{"compound": "HfTa3Mn2Au18", "space_group": "I4mm", "method": "PBEsol+DMFT", "maximum dynamically screened moment of a d shell in the paramagnetic state [μ_B]": 3.846, "max. instantaneous d moment [μ_B]": 3.900}
{"compound": "stannite copper cobalt tin selenide", "system": "Cu-site Hg (Hg_Cu), 1 in 8", "method": "PBEsol+DMFT", "maximum dynamically screened moment of a d shell in the paramagnetic state [μ_B]": 2.815, "max. instantaneous d moment [μ_B]": 2.868}
{"compound": "intermetallic CaCo2Sn2", "space_group": "I4/mmm", "method": "PBEsol+DMFT", "maximum dynamically screened moment of a d shell in the paramagnetic state [μ_B]": 0.242, "max. instantaneous d moment [μ_B]": 1.422, "quasiparticle mass enhancement 1/Z": 1.463}
{"compound": "LiVF4", "space_group": "Cmmm", "system": "(010) surface, 10.0 Å film", "method": "PBEsol+DMFT", "maximum dynamically screened moment of a d shell in the paramagnetic state [μ_B]": 1.968, "max. instantaneous d moment [μ_B]": 2.085}
{"compound": "titanium sulfide Ti5S4", "space_group": "I4/m", "system": "(1 1 0)-oriented surface, 6.6 Å film", "method": "PBEsol+DMFT", "maximum dynamically screened moment of a d shell in the paramagnetic state [μ_B]": 0.154, "max. instantaneous d moment [μ_B]": 1.643, "quasiparticle mass enhancement 1/Z": 1.235}
{"compound": "intermetallic VRh8", "system": "(100) slab, about 8 Å thick ({110} on the underlying cubic axes), with Ir for the outermost Rh", "method": "PBEsol+DMFT", "maximum dynamically screened moment of a d shell in the paramagnetic state [μ_B]": 0.137, "max. instantaneous d moment [μ_B]": 1.825, "quasiparticle mass enhancement 1/Z": 1.119}
{"compound": "Fe3Si", "space_group": "Fm-3m", "method": "PBEsol+DMFT", "maximum dynamically screened moment of a d shell in the paramagnetic state [μ_B]": 2.305, "max. instantaneous d moment [μ_B]": 2.580}
{"compound": "vanadium tin oxide VSnO4", "space_group": "I41md", "method": "PBEsol+DMFT", "maximum dynamically screened moment of a d shell in the paramagnetic state [μ_B]": 1.001, "max. instantaneous d moment [μ_B]": 1.528}
{"compound": "niobium manganese arsenide NbMnAs", "space_group": "P-62m", "method": "PBEsol+DMFT", "remark": "not the ground state", "maximum dynamically screened moment of a d shell in the paramagnetic state [μ_B]": 1.625, "max. instantaneous d moment [μ_B]": 2.449}
{"compound": "Ca2FeSbO6", "space_group": "P21/c", "system": "neutral Fe-site vacancy (V_Fe), 40-atom cell", "method": "PBEsol+DMFT", "remark": "not the ground state", "maximum dynamically screened moment of a d shell in the paramagnetic state [μ_B]": 4.640, "max. instantaneous d moment [μ_B]": 4.673}
{"compound": "MAX-phase Ti2GaN", "method": "PBEsol+DMFT", "maximum dynamically screened moment of a d shell in the paramagnetic state [μ_B]": 0.091, "max. instantaneous d moment [μ_B]": 1.549}
{"compound": "Ca4FeMnNiC5", "space_group": "Cm", "method": "PBEsol+DMFT", "maximum dynamically screened moment of a d shell in the paramagnetic state [μ_B]": 2.122, "max. instantaneous d moment [μ_B]": 2.686}
{"compound": "L10 manganese aluminum", "system": "Mn-site Ta (Ta_Mn), 1 in 16", "method": "PBEsol+DMFT", "maximum dynamically screened moment of a d shell in the paramagnetic state [μ_B]": 2.824, "max. instantaneous d moment [μ_B]": 3.139}
{"compound": "lacunar spinel Mo4GaS8", "space_group": "F-43m", "method": "PBEsol+DMFT", "maximum dynamically screened moment of a d shell in the paramagnetic state [μ_B]": 0.245, "max. instantaneous d moment [μ_B]": 1.707}
{"compound": "Heusler TaCo2Al", "method": "PBEsol+DMFT", "maximum dynamically screened moment of a d shell in the paramagnetic state [μ_B]": 0.491, "max. instantaneous d moment [μ_B]": 1.455}
{"compound": "intermetallic BaRhZn2", "space_group": "R3m", "method": "PBEsol+DMFT", "maximum dynamically screened moment of a d shell in the paramagnetic state [μ_B]": 0.038, "max. instantaneous d moment [μ_B]": 0.936, "quasiparticle mass enhancement 1/Z": 1.035}
{"compound": "TiSi2-type RuAl2", "system": "(0 1 0)-oriented surface, 6.0 Å film", "method": "PBEsol+DMFT", "maximum dynamically screened moment of a d shell in the paramagnetic state [μ_B]": 0.113, "max. instantaneous d moment [μ_B]": 1.431, "quasiparticle mass enhancement 1/Z": 1.104}
{"compound": "intermetallic FeCoNi3", "space_group": "R3m", "method": "PBEsol+DMFT", "maximum dynamically screened moment of a d shell in the paramagnetic state [μ_B]": 1.832, "max. instantaneous d moment [μ_B]": 2.389}
{"compound": "intermetallic Ni3Fe", "space_group": "P63/mmc", "method": "PBEsol+DMFT", "maximum dynamically screened moment of a d shell in the paramagnetic state [μ_B]": 2.473, "max. instantaneous d moment [μ_B]": 2.718}
{"compound": "intermetallic V3NbCo2", "space_group": "P4/mmm", "method": "PBEsol+DMFT", "maximum dynamically screened moment of a d shell in the paramagnetic state [μ_B]": 0.588, "max. instantaneous d moment [μ_B]": 1.965, "quasiparticle mass enhancement 1/Z": 1.606}
{"compound": "L21 Co2FeSi", "system": "Fe-site Sn (Sn_Fe), 12.5% Sn", "method": "PBEsol+DMFT", "maximum dynamically screened moment of a d shell in the paramagnetic state [μ_B]": 2.486, "max. instantaneous d moment [μ_B]": 2.697}
{"compound": "ilmenite nickel titanate", "system": "Ti-site Pt (Pt_Ti), 1 in 8", "method": "PBEsol+DMFT", "maximum dynamically screened moment of a d shell in the paramagnetic state [μ_B]": 1.870, "max. instantaneous d moment [μ_B]": 1.907}
{"compound": "intermetallic V2Co2Au", "space_group": "P4/mbm", "method": "PBEsol+DMFT", "maximum dynamically screened moment of a d shell in the paramagnetic state [μ_B]": 0.310, "max. instantaneous d moment [μ_B]": 1.925}
{"compound": "rhodium molybdenum oxide Rh2MoO6", "space_group": "P42/mnm", "method": "PBEsol+DMFT", "maximum dynamically screened moment of a d shell in the paramagnetic state [μ_B]": 0.000, "max. instantaneous d moment [μ_B]": 1.519}
{"compound": "Sc2Ti2CBi2", "space_group": "I4/mmm", "system": "(0 0 1)-oriented surface, 22.3 Å film", "method": "PBEsol+DMFT", "maximum dynamically screened moment of a d shell in the paramagnetic state [μ_B]": 0.267, "max. instantaneous d moment [μ_B]": 1.637, "quasiparticle mass enhancement 1/Z": 1.152}
{"compound": "Sr2MnO3Cl", "space_group": "P4/nmm", "system": "(1 0 0)-oriented surface, 5.8 Å film", "method": "PBEsol+DMFT", "maximum dynamically screened moment of a d shell in the paramagnetic state [μ_B]": 3.918, "max. instantaneous d moment [μ_B]": 4.005}
{"compound": "barium cobalt nitride Ba2CoN2", "system": "(001) slab, about 13 Å thick (on the ordered crystal's own axes), with O for the outermost N", "method": "PBEsol+DMFT", "maximum dynamically screened moment of a d shell in the paramagnetic state [μ_B]": 1.929, "max. instantaneous d moment [μ_B]": 2.093}
{"compound": "Rb2LiCrBr6", "space_group": "P-3m1", "system": "(10-10) surface, 18.9 Å film", "method": "PBEsol+DMFT", "maximum dynamically screened moment of a d shell in the paramagnetic state [μ_B]": 3.161, "max. instantaneous d moment [μ_B]": 3.331}
{"compound": "intermetallic TiCo3Al2", "space_group": "Cmmm", "system": "neutral Ti-site vacancy (V_Ti), 36-atom cell", "method": "PBEsol+DMFT", "maximum dynamically screened moment of a d shell in the paramagnetic state [μ_B]": 0.186, "max. instantaneous d moment [μ_B]": 1.587}
{"compound": "ScCoTiSi2", "space_group": "C2/m", "system": "neutral Sc-on-Ti antisite, 30-atom cell", "method": "PBEsol+DMFT", "maximum dynamically screened moment of a d shell in the paramagnetic state [μ_B]": 0.164, "max. instantaneous d moment [μ_B]": 1.646}
{"compound": "Hf2Zr2Ni3As8", "space_group": "P-4m2", "system": "Pb substituting for As (site 4 of 4), 12.5% Pb", "method": "PBEsol+DMFT", "maximum dynamically screened moment of a d shell in the paramagnetic state [μ_B]": 0.083, "max. instantaneous d moment [μ_B]": 0.978}
{"compound": "intermetallic FeNi6", "space_group": "R-3", "method": "PBEsol+DMFT", "maximum dynamically screened moment of a d shell in the paramagnetic state [μ_B]": 2.538, "max. instantaneous d moment [μ_B]": 2.764}